Calculated properties

Compound, Space group, Case, Functional, Remark, "Initial-state C 1s core-level binding-energy shift relative to the perfect crystal (single atom 2.3 Å from the defect center, lower value of the 2 inequivalent sites at that distance) [eV]", "Initial-state ΔEB(C 1s) w.r.t. perfect crystal (avg. of 2 atoms at r = 2.3 Å from defect center, higher-valued of 2 site types at this r) [eV]", "Initial-state C 1s core-level binding-energy shift relative to the perfect crystal, averaged over 2 atoms 3.4 Å from the defect center [eV]", "Initial-state C 1s core-level binding-energy shift relative to the perfect crystal, averaged over 3 atoms 4.2 Å from the defect center [eV]", "Initial-state C 1s core-level binding-energy shift relative to the perfect crystal, averaged over 2 atoms 4.3 Å from the defect center [eV]"
4H-SiC, P63mc, "As on Si's site next to Cl on C's site, 4H polytype, charge 0, on the Si site with 4 C at 1.89 to 1.90 Å and the C site with 4 Si at 1.88 to 1.90 Å", r2SCAN, such values missed their lab check, 0.66, 0.73, 0.42, 0.00, 0.35